zinc-blende gallium(III) arsenide [F-43m, #216], nearest-neighbor Si_Ga–V_As pair, lowest-energy configuration for each charge state by HSE06 (remark: the pair may not be bound) => shift of the defect formation energy on -1.5% hydrostatic volume change, q = +2, Fermi level pinned at the valence band maximum 24 meV, shift of the defect formation energy on +1.5% hydrostatic volume change, q = +2, Fermi level pinned at the valence band maximum -38 meV, change in defect formation energy at -2% biaxial strain in the (001) plane, most favorable orientation, charge state +2, Fermi level at the VBM 154 meV, change in defect formation energy at +2% biaxial strain in the (001) plane, most favorable orientation, charge state +2, Fermi level at the VBM 184 meV, formation energy at -1% strain under [110] uniaxial stress relative to the unstrained crystal, charge state +2, energetically most favourable orientation, Fermi level at the valence band maximum 121 meV, formation energy at +1% strain under [110] uniaxial stress relative to the unstrained crystal, charge state +2, energetically most favourable orientation, Fermi level at the valence band maximum 46 meV
wurtzite aluminum nitride [P6₃mc, #186], nearest-neighbor Zn_Al–Zr_Al pair, lowest-energy configuration for each charge state by HSE06 (remark: not checked against measurements) => shift of the defect formation energy on -1.5% hydrostatic volume change, q = +1, Fermi level pinned at the valence band maximum 246 meV, shift of the defect formation energy on +1.5% hydrostatic volume change, q = +1, Fermi level pinned at the valence band maximum -241 meV, formation energy at -2% (001) biaxial strain relative to the unstrained crystal, charge state +1, Fermi level at the valence band maximum 514 meV, formation energy at +2% (001) biaxial strain relative to the unstrained crystal, charge state +1, Fermi level at the valence band maximum -512 meV, formation energy at -1% strain under [100] uniaxial stress relative to the unstrained crystal, charge state +1, energetically most favourable orientation, Fermi level at the valence band maximum 84 meV, formation energy at +1% strain under [100] uniaxial stress relative to the unstrained crystal, charge state +1, energetically most favourable orientation, Fermi level at the valence band maximum -92 meV
cassiterite (stannic oxide), nearest-neighbor In_Sn–Nb_Sn pair, lowest-energy configuration for each charge state by HSE06 (remark: not checked against measurements) => ΔEf (q = 0) at a hydrostatic volume change ΔV/V0 = -1.5% 37 meV, ΔEf (q = 0) at a hydrostatic volume change ΔV/V0 = +1.5% -36 meV, change in defect formation energy at -2% biaxial strain in the (001) plane for charge state 0 80 meV, change in defect formation energy at +2% biaxial strain in the (001) plane for charge state 0 -74 meV, ΔE^f (q = 0, σ ∥ [100], ε = -1%) 8 meV, ΔE^f (q = 0, σ ∥ [100], ε = +1%) -8 meV
cubic indium(III) phosphide [F-43m, #216], nearest-neighbor Mg_In–Sn_In pair, lowest-energy configuration for each charge state by HSE06 => ΔEf (q = 0) at a hydrostatic volume change ΔV/V0 = -1.5% -18 meV, ΔEf (q = 0) at a hydrostatic volume change ΔV/V0 = +1.5% 16 meV, formation energy shift for q = 0 under -2% in-plane biaxial strain on (001), energetically preferred orientation -30 meV, formation energy shift for q = 0 under +2% in-plane biaxial strain on (001), energetically preferred orientation 10 meV, E_form(ε = -1%) − E_form(ε = 0), uniaxial σ ∥ [110], q = 0, lowest-energy orientation -7 meV, E_form(ε = +1%) − E_form(ε = 0), uniaxial σ ∥ [110], q = 0, lowest-energy orientation 2 meV
wurtzite gallium(III) nitride [P6₃mc, #186], nearest-neighbor Fe_Ga–Li_Ga pair, lowest-energy configuration for each charge state by HSE06 (remark: the spin is unsure; not checked against measurements) => ΔEf (q = 0) at a hydrostatic volume change ΔV/V0 = -1.5% 43 meV, ΔEf (q = 0) at a hydrostatic volume change ΔV/V0 = +1.5% -56 meV, change in defect formation energy at -2% biaxial strain in the (001) plane for charge state 0 61 meV, change in defect formation energy at +2% biaxial strain in the (001) plane for charge state 0 -205 meV, E_form(ε = -1%) − E_form(ε = 0), uniaxial σ ∥ [100], q = 0, lowest-energy orientation 11 meV, E_form(ε = +1%) − E_form(ε = 0), uniaxial σ ∥ [100], q = 0, lowest-energy orientation -39 meV
MgO [Fm-3m], Al on Mg's site next to Ga on Mg's site, in its lowest form at each charge by HSE06 (remark: the pair may not be bound; not checked against measurements) => shift of the defect formation energy on -1.5% hydrostatic volume change, q = +2, Fermi level pinned at the valence band maximum -38 meV, shift of the defect formation energy on +1.5% hydrostatic volume change, q = +2, Fermi level pinned at the valence band maximum 38 meV, change in defect formation energy at -2% biaxial strain in the (001) plane, most favorable orientation, charge state +2, Fermi level at the VBM 12 meV, change in defect formation energy at +2% biaxial strain in the (001) plane, most favorable orientation, charge state +2, Fermi level at the VBM 97 meV, formation energy at -1% strain under [110] uniaxial stress relative to the unstrained crystal, charge state +2, energetically most favourable orientation, Fermi level at the valence band maximum 44 meV, formation energy at +1% strain under [110] uniaxial stress relative to the unstrained crystal, charge state +2, energetically most favourable orientation, Fermi level at the valence band maximum 99 meV
monoclinic HfO2 [P21/c], Ca on Hf's site next to N on O's site, in its lowest form at each charge by HSE06 (remark: the supercell may bias an open shell's anisotropy; not checked against measurements) => shift of the defect formation energy on -1.5% hydrostatic volume change, q = +1, Fermi level pinned at the valence band maximum 199 meV, shift of the defect formation energy on +1.5% hydrostatic volume change, q = +1, Fermi level pinned at the valence band maximum -203 meV, formation energy at -2% (001) biaxial strain relative to the unstrained crystal, charge state +1, Fermi level at the valence band maximum 279 meV, formation energy at +2% (001) biaxial strain relative to the unstrained crystal, charge state +1, Fermi level at the valence band maximum -405 meV, strain-induced shift in formation energy for charge state q = +1 with EF at the valence band maximum, uniaxial stress along [100], ε = -1% 74 meV, strain-induced shift in formation energy for charge state q = +1 with EF at the valence band maximum, uniaxial stress along [100], ε = +1% -80 meV
alpha-quartz silicon dioxide [P3₂21, #154], nearest-neighbor P_Si–Sn_Si pair, lowest-energy configuration for each charge state by HSE06 (remark: not checked against measurements) => shift of the defect formation energy on -1.5% hydrostatic volume change, q = +1, Fermi level pinned at the valence band maximum 4 meV, shift of the defect formation energy on +1.5% hydrostatic volume change, q = +1, Fermi level pinned at the valence band maximum 4 meV, formation energy at -2% (001) biaxial strain relative to the unstrained crystal, charge state +1, Fermi level at the valence band maximum -14 meV, formation energy at +2% (001) biaxial strain relative to the unstrained crystal, charge state +1, Fermi level at the valence band maximum 40 meV, formation energy at -1% strain under [100] uniaxial stress relative to the unstrained crystal, charge state +1, energetically most favourable orientation, Fermi level at the valence band maximum -40 meV, formation energy at +1% strain under [100] uniaxial stress relative to the unstrained crystal, charge state +1, energetically most favourable orientation, Fermi level at the valence band maximum -13 meV
α-Al2O3 [R-3c], C on O's site next to Si on Al's site, in its lowest form at each charge by HSE06 (remark: the supercell may bias an open shell's anisotropy; not checked against measurements) => ΔEf (q = 0) at a hydrostatic volume change ΔV/V0 = -1.5% 66 meV, ΔEf (q = 0) at a hydrostatic volume change ΔV/V0 = +1.5% -66 meV, change in defect formation energy at -2% biaxial strain in the (001) plane for charge state 0 153 meV, change in defect formation energy at +2% biaxial strain in the (001) plane for charge state 0 -159 meV, E_form(ε = -1%) − E_form(ε = 0), uniaxial σ ∥ [100], q = 0, lowest-energy orientation 20 meV, E_form(ε = +1%) − E_form(ε = 0), uniaxial σ ∥ [100], q = 0, lowest-energy orientation -40 meV
rhombohedral perovskite lanthanum aluminum oxide, Co_Al, lowest-energy configuration for each charge state by HSE06 (remark: rough, as the host's stress is far from linear; the supercell may bias an open shell's anisotropy; a doubtful electronic state; not checked against measurements) => shift of the defect formation energy on -1.5% hydrostatic volume change, q = -1, Fermi level pinned at the valence band maximum 174 meV, shift of the defect formation energy on +1.5% hydrostatic volume change, q = -1, Fermi level pinned at the valence band maximum -170 meV, formation energy at +2% (001) biaxial strain relative to the unstrained crystal, charge state -1, Fermi level at the valence band maximum -500 meV, strain-induced shift in formation energy for charge state q = -1 with EF at the valence band maximum, uniaxial stress along [100], ε = -1% -50 meV, strain-induced shift in formation energy for charge state q = -1 with EF at the valence band maximum, uniaxial stress along [100], ε = +1% -79 meV
Nb (niobium metal) [Im-3m, #229], Ir_Nb by GGA-PBEsol (remark: this method makes the host too soft in shear; a doubtful electronic state; this method missed its lab check) => ΔE^f (hydrostatic, ΔV/V0 = -1.5%) -88 meV, ΔE^f (hydrostatic, ΔV/V0 = +1.5%) 88 meV, change in defect formation energy at -2% biaxial strain in the (110) plane -41 meV, change in defect formation energy at +2% biaxial strain in the (110) plane 84 meV, formation energy relative to the unstrained crystal at -1% strain under [100] uniaxial stress -19 meV, formation energy relative to the unstrained crystal at +1% strain under [100] uniaxial stress 17 meV
tetragonal germanium oxide, Fe_Ge, lowest-energy configuration for each charge state by HSE06 (remark: the supercell may bias an open shell's anisotropy; not checked against measurements) => shift of the defect formation energy on -1.5% hydrostatic volume change, q = -1, Fermi level pinned at the valence band maximum 116 meV, shift of the defect formation energy on +1.5% hydrostatic volume change, q = -1, Fermi level pinned at the valence band maximum -111 meV, formation energy at -2% (001) biaxial strain relative to the unstrained crystal, charge state -1, Fermi level at the valence band maximum 195 meV, formation energy at +2% (001) biaxial strain relative to the unstrained crystal, charge state -1, Fermi level at the valence band maximum -139 meV, strain-induced shift in formation energy for charge state q = -1 with EF at the valence band maximum, uniaxial stress along [100], ε = -1% 29 meV, strain-induced shift in formation energy for charge state q = -1 with EF at the valence band maximum, uniaxial stress along [100], ε = +1% -18 meV